1. 6H-SiC (P6$_{3}$mc, #186), -0.5% [11$\bar{2}$0] uniaxial strain: DFT (PBE) mean transverse strain 0.070 %
2. ZrTiO$_{4}$ (I$\bar{4}$m2, #119), +1% [110] uniaxial strain: DFT (PBEsol) mean transverse strain -0.417 %